Simulation summary

crystal  symmetry  theory  shear elastic modulus [GPa]  E [GPa]
In₂KSe₃TeTl  No. 127  r2SCAN+rVV10  16  40
HfLu₃Pt₄Sn₄  No. 189  r²SCAN  65  167
brannerite-type MnO₆V₂  No. 12  r²SCAN  44  111
N₆ZnZr₄  No. 12  GGA-PBEsol  99  250
α-SrCN2  Pnma  r²SCAN  17  47
CsCl-type CoHf  -  r2SCAN+rVV10  87  220
IrCdBi  F-43m  r2SCAN+rVV10  27  76
Sc2RuSi  Fm-3m  r²SCAN  45  122
trirutile CoO₆Ta₂  -  r2SCAN+U  91  238
Co₃OV₃  No. 227  r²SCAN  102  266
Al₄CdP₄S  No. 82  r²SCAN  41  106
PPb  No. 225  r²SCAN  36  92
C₅Ti₄Zr  No. 87  r²SCAN  180  435
Ti8NbSi2  Pbam  LDA  54  144
Al₂BaGa₂Se₇  No. 31  r²SCAN  16  41
BiS2  C2/m  r2SCAN+rVV10  21  52
mazorite (Ba₃O₈P₂)  -  r²SCAN  37  97
O₃SiSr  No. 221  r²SCAN  163  395
eta-NTi₄Zn₂  -  r²SCAN  72  186
Ti3Co2Cu2Sb4  P-4m2  r²SCAN  62  158
F₁₂Fe₂KLi₂Rb₃  No. 224  r²SCAN  25  63
O₈SrTa₂Th  No. 5  r²SCAN  61  160
Rh5Ir3O12  R3  r²SCAN  107  282
CsIn₂O₃Rb  No. 198  r²SCAN  23  60
Li2MgCrRe2B6P12  Cm  r²SCAN  88  213
KNbS₂  No. 187  r2SCAN+rVV10  50  124
GaS₄ScZn  No. 82  r²SCAN  18  47
beta-CrO₄P  -  r2SCAN+U  89  219
WMoO4  P-6m2  r2SCAN+U  51  129
As₄CdGa₂Ge  No. 121  r2SCAN+rVV10  39  98
AlCZr₂ MAX phase  -  r²SCAN  98  235
orthorhombic InS  -  r2SCAN+rVV10  22  54